Compound  Space group  Case  Theory  Remark  Result
W3MoB8  P3m1  -  DFT (PBE)  doubtful: the average over energy may be far from the value at the Fermi level itself, and can even change the other way  average DOS within approximately ±0.4 eV of the Fermi level 0.273 states/eV per atom
trigonal trimagnesium diantimonide  -  Ag_Mg (6-fold site), -1.5% (0001) epitaxial strain, dopant fraction 1/27  PBEsol+D3  doubtful  total magnetization of the cell 0.500 Bohr magnetons; highest spin magnetic moment among all atomic sites 0.056 Bohr magnetons
B2 RuAl  -  (110) facet, 4.2 Å thick  DFT-LDA  -  specific surface energy 2.74 J/m²
Al4GaInN6  Cm, #8  S_N (site 5 of 6), 16.7% S doping  hybrid DFT (HSE06)  doubtful: the moment doesn't fit the electron count, so bands are partly filled on this k-mesh  calculated largest spacing between adjacent energy levels near the Fermi level 1.413 eV; calculated energy separation between the highest filled and lowest empty states 0.000 eV; total magnetization of the cell 0.747 Bohr magnetons; highest spin magnetic moment among all atomic sites 0.126 Bohr magnetons
Bi2AsSb3Se4Te5  -  sheet  DFT (PBE)  doubtful  CBM depth below vacuum 4.35 eV
InSc2BiN4  P4/mmm, #123  -  DFT (PBE)  -  average DOS within approximately ±0.4 eV of the Fermi level 0.141 states/eV per atom
ordered W0.5Mo0.5Al5  P312, #149  -  optB88-vdW  -  average DOS within approximately ±0.4 eV of the Fermi level 0.186 states/eV per atom
wolframite-type scandium orthotantalate  -  (001) facet, 7.7 Å thick  DFT (PBEsol)  -  IP 6.28 eV
alpha-trisilicon tetranitride  -  C_N (site 4 of 4), 1 out of 16  PBE+D3  -  total magnetization of the cell 1 Bohr magnetons; highest spin magnetic moment among all atomic sites 0.390 Bohr magnetons
orthorhombic dicalcium stannide  -  (001) facet, 9.6 Å thick  DFT (r2SCAN)  -  vacuum work function 3.10 eV
CSi4  C2/m  P substituting for Si (site 1 of 4), 4.17% P  DFT (PBE)  -  a-axis length 7.032 angstrom; lattice parameter b 2.557 angstrom; lattice constant c 16.13 angstrom; mean separation between the doped site and its nearest neighbour (NN) 1.827 angstrom; relative change in mean atomic volume 0.101 %
Ga3AsSb2  Cm, #8  Zn_Ga (next to 2 As and 2 Sb), 1 out of 15  SevenNet-l3i5 (machine-learned potential)  -  substitution energy -0.07 eV